Simulation summary

Task: estimate the HSE result for oxygen interstitial near the heterointerface of an amorphous Al2O3 film on amorphous In3GaZn2O8 (3.4 Å into the amorphous In3GaZn2O8 from interface 2, bonded to 1 In + 1 O + 1 Zn at charge 0, bonded to 1 In + 2 Zn at charge -2, Fermi level at the VBM of amorphous In3GaZn2O8, against O2 molecules) (remark: one site in one model; not checked against measurements).
Answer: formation energy (q = 0) 0.60 eV and formation energy (q = -1) 2.59 eV

Task: estimate the HISS result for interstitial O near the interface of Al2SiO5 on GaN(0001) (0.0 Å into the amorphous Al2SiO5 from interface 2, the N face, (000-1), of GaN against Al2SiO5, bonded to 1 Al + 3 Ga at charge +2, bonded to 1 Ga + 2 Si at charge -2, Fermi level at the VBM of GaN, against O2 molecules) (remark: one site in one model; includes a wider rearrangement of the stack; the defect moves or rebonds away from this site; its depth differs with its charge; not checked against measurements).
Answer: formation energy (q = +2) -4.05 eV